Calculated properties

HSE06 hybrid DFT predicts that rhombohedral Ge2Te3 (R-3) has a computed minimum vertical gap between the valence and conduction bands of 1.76 eV.
r2SCAN meta-GGA gives tetragonal Ta54O (P-4m2) (ISPIN = 1) a mass density of 16.51 g/cm^3, an atomisation energy per atom of 7.92 eV atom⁻¹ and a DOS at the Fermi level of 1.125 per eV per atom.
r2SCAN meta-GGA gives Lu3SbO7 (Cmcm) an ion-clamped dielectric constant (r²SCAN) of 4.01.
r2SCAN meta-GGA gives a (2 2 1) slab of L21 Rh2FeSn a surface energy per unit area of 1.6 J m⁻².
r²SCAN+rVV10 gives a neutral hafnium vacancy in orthorhombic NaCuHf2Se5 (Cmcm) (remark: unsure) a change in total supercell magnetisation on introducing a vacancy of 0.00 Bohr magnetons.
r2SCAN meta-GGA predicts that a (1 1 -1) slab of monoclinic Sn5Te6 (C2/m) has a surface energy per unit area of 0.2 J m⁻².
r²SCAN+U gives monoclinic VSiO3 (C2/c) a mass density of 4.01 g/cm^3 and a decomposition energy (negative if stable) of 19 meV per atom.
r2SCAN meta-GGA predicts that monoclinic Cd31CrO16Te16 (C2) (remark: the magnetic order is undecided) has a maximum local magnetic moment of 2.91 Bohr magnetons, a μ0M of 0.03 T, a magnitude of the spin polarization at the Fermi level of 82 % and an energetic preference for ferromagnetism over the lowest-lying alternative ordering of -1 meV per magnetic atom.
r2SCAN meta-GGA predicts that the (212) surface of RhGa3 (P42/mnm) has a surface energy per unit area of 1.0 J m⁻².
r2SCAN meta-GGA predicts that a (1 0 2) slab of orthorhombic Nb12InSn3 (Pmmm) has a surface energy per unit area of 2.1 J m⁻².
r²SCAN+rVV10 predicts that AlI3Cl6 (P-1) has a hole self-trapping energy of 0.182 eV and an energy of the self-trapped hole level above the valence band maximum of 0.39 eV.
r2SCAN meta-GGA predicts that a (1 1 0) slab of tetragonal Ti4Rh3 (I4/mmm) has a surface energy per unit area of 1.9 J m⁻².
r2SCAN meta-GGA predicts that a (2 1 1) slab of cubic Zr3Zn2O (P4132) has a surface energy per unit area of 1.8 J m⁻².
r²SCAN+rVV10 gives trigonal LaGaTeO6 (P-31c) a computed VBM–CBM gap of 4.2 eV.
r2SCAN meta-GGA gives lithium in an interstitial position in pyrochlore Lu2Ru2O7 a ΔV on adding one Li atom of 5.0 Å3 and a change in total cell magnetisation on addition of one lithium atom of 0.05 Bohr magnetons.
r2SCAN meta-GGA gives a (10-10) slab of hexagonal Ba3MoN3 (P63/m) a workfunction of 2.3 eV.
the Wannier-Mott model (on r²SCAN's masses and permittivity) predicts that tetragonal Mg5Te4S (I-4m2) (remark: by the Wannier-Mott model) has a computed electron–hole binding energy counted in the optical gap E_opt of 0.10 eV.
r2SCAN meta-GGA gives the (210) surface of MgHfIr2 (Fm-3m) a surface energy per unit area of 2.6 J m⁻².
r2SCAN meta-GGA predicts that Nb2PdIn (Pmma) has a B0 of 153 GPa.
HSE06 hybrid DFT gives trigonal Mn3Nb6O11 (P-3m1) an E_form of -2.3 eV atom⁻¹.
r2SCAN meta-GGA gives monoclinic Y15GaGe16O56 (Cm) an ε_inf of 4.06, a minimum optical phonon frequency at q = 0 of 63 1/cm and a maximum zone-center phonon frequency with LO-TO splitting of 799 1/cm.
HSE06 hybrid DFT gives monoclinic Mg8Cd16Zn7CrSe32 (C2) a computed VBM–CBM gap of 1.8 eV.
r²SCAN+U predicts that tetragonal SrMg24Zn3Ni4O32 (I4/mmm) has a mass density of 4.36 g/cm^3 and a decomposition energy (negative if stable) of 49 meV per atom.
r2SCAN meta-GGA predicts that orthorhombic YCu4Si2 (Cmmm) has a B0 of 131 GPa.